DFT results

With RPBE//rev-vdW-DF2, we obtain for the reaction CH3CNCH2* → CH3CNCH* + H* on Co/Si-terminated CoSi2(110) (remark: not checked against measurements) a ΔEr (each adsorbed species calculated separately) of 0.40 eV.